DFT results

Crystal & Symmetry & Functional & Remark & Result \\
\hline
rhombohedral Mg$_2$ScCr$_3$Se$_8$ & R-3m & r²SCAN & without scattering by spins & lattice contribution to the thermal conductivity along a at room temperature (Boltzmann transport, r2SCAN functional) 9.12 W/m-K; κ$_{lat}$,b (300 K, BTE, r2SCAN) 9.12 W/m-K; c-axis κ$_{lat}$ at room temperature from first-principles Boltzmann transport (r²SCAN) 9.76 W/m-K; average lattice thermal conductivity κ$_L$ at room temperature without isotope scattering (Boltzmann transport equation, r2SCAN) 9.56 W/m-K; LTC in the direction of easiest heat flow at room temperature from the phonon Boltzmann equation at the r2SCAN level 9.76 W/m-K \\
Zr3SnN & Cmcm & r²SCAN & - & V/N 18.4 Å3/atom \\
cubic ScTaRu$_2$ & Fm-3m & r²SCAN & - & bulk modulus B$_0$ 220 GPa \\
rhombohedral ZnAlPSe & R3m & AMSET without the carriers' screening of phonons (r2SCAN's bands fitted to HSE06's, with spin-orbit coupling) & - & Fröhlich scattering fraction for holes in the impurity-free crystal at 900 K 92 %; best-to-worst-axis S²σ ratio at 900 K from AMSET, at the hole concentration that maximises the best-axis S²σ 1.0; maximum p-type power factor along the best axis at 900 K from AMSET 29.7 μW/(cm K²); AMSET electrical conductivity at 900 K for a hole concentration of 10¹⁹ cm⁻³ 19 S/cm; hole drift mobility μ computed using AMSET at a carrier density of 10¹⁹ cm⁻³ and 900 K 12 cm² V⁻¹ s⁻¹ \\